Q: What does LAK give for LiHfPtIn in F-43m?
A: The conduction-band effective mass is 1.10 m_0.

Q: What does r²SCAN give for CuSiAsS in R3m?
A: The conduction-band effective mass is 0.25 m_0.

Q: What does PBEsol+D3(BJ) give for H6S2IBr in R3m (remark: doubtful: it relaxed to a cell whose proportions differ from the given one's by over 8%)?
A: The conduction-band effective mass is 0.54 m_0.

Task: estimate the TASK result for Rb2TaSBr5 in I4mm (remark: doubtful).
Answer: conduction-band effective mass 1.66 m_0

Task: estimate the r²SCAN result for Pb5STe4 in R3m.
Answer: conduction-band effective mass 0.40 m_0

Task: estimate the HSE result for MgCaSrPSb in Cmc2_1.
Answer: conduction-band effective mass 0.32 m_0

Q: What does MGGAC give for PbBaTe2 in R3m?
A: The conduction-band effective mass is 0.31 m_0.

Task: estimate the GGA-PBEsol result for AlTlZnS3Te in P1.
Answer: conduction-band effective mass 0.16 m_0

Task: estimate the GGA-PBEsol result for Zn2MgSeTe2 in P3m1.
Answer: conduction-band effective mass 0.11 m_0

Task: estimate the HSE result for ScSbSe3 in P2_1/m.
Answer: conduction-band effective mass 0.57 m_0

Task: estimate the r²SCAN+D3(BJ)-ATM result for TlRbO in R3m.
Answer: conduction-band effective mass 0.29 m_0

Q: What does r²SCAN give for Al2In2PSb3 in Pmm2 (remark: doubtful: two programs disagree under PBEsol)?
A: The conduction-band effective mass is 0.15 m_0.

Task: estimate the vdW-DF-cx result for InTlSr2Br6 in R3.
Answer: conduction-band effective mass 1.30 m_0

Task: estimate the rVV10+U result for ZnPb2O2BrCl in Cm.
Answer: conduction-band effective mass 0.44 m_0

Q: What does HSE give for Ca2BaSb2 in P-3m1?
A: The conduction-band effective mass is 0.49 m_0.

Q: What does optPBE-vdW give for MgKRbGeO4 in I-4?
A: The conduction-band effective mass is 0.41 m_0.

Task: estimate the r²SCAN result for KGeSb in P3m1.
Answer: conduction-band effective mass 0.09 m_0

Q: What does HSE give for HgAuCuSiSe4 in I-4?
A: The conduction-band effective mass is 0.07 m_0.

Task: estimate the HSE06+D3(BJ) result for GaIn3Se2S2 in Cm (remark: doubtful).
Answer: conduction-band effective mass 0.26 m_0

Task: estimate the HSE result for Ba2ScO3F in P4/nmm.
Answer: conduction-band effective mass 0.64 m_0

Q: What does HSE give for RbLi2Sb in Amm2?
A: The conduction-band effective mass is 0.23 m_0.

Q: What does r²SCAN give for Sn2CdMgP2As2 in P1?
A: The conduction-band effective mass is 0.08 m_0.

Q: What does DFT-LDA give for ZnCaBaSe3 in Cmcm?
A: The conduction-band effective mass is 0.40 m_0.

Q: What does r²SCAN+rVV10 give for AlTlSSe in Pm?
A: The conduction-band effective mass is 0.30 m_0.